crystal & space group & system & method & remark & surface energy σ [J/m²] \\
\hline
(101)-oriented tetragonal intermetallic Ti3Rh2Pd surface & P4/mmm, #123 & thickness t = 11.2 Å & MACE-MPA-0 (machine-learned potential) & - & 1.98 \\
(110)-oriented monoclinic Sr5N2Se2 surface & C2/m, #12 & thickness t = 9.2 Å & MACE-MPA-0 (machine-learned potential) & - & 0.48 \\
(11-20)-oriented hexagonal ordered InP0.5As0.5 surface & P-6m2, #187 & thickness t = 7.7 Å & HSE & doubtful: it includes the strain energy of another functional's geometry & 0.34 \\
rhombohedral lanthanum selenide (La2Se3) & R-3c, #167 & (0001) slab, thickness t = 9.8 Å & PET-OMat-S (machine-learned potential) & - & 0.22 \\
MoNiSi & Pnma & (010) surface, 9.0 Å film & PET-OMAD-S (machine-learned potential) & - & 2.95 \\
BaCa3Se4 & P4/mmm & (110) surface, 15.3 Å film & HSE & - & 0.27 \\
cubic cesium titanium fluoride (Cs2TiF6) & Fm-3m, #225 & (110) slab, thickness t = 9.5 Å & optB88-vdW & doubtful: it includes the strain energy of another functional's geometry & 0.26 \\
CdSbO2Cl & P21/m & (110) surface, 9.9 Å film & r²SCAN & - & 0.43 \\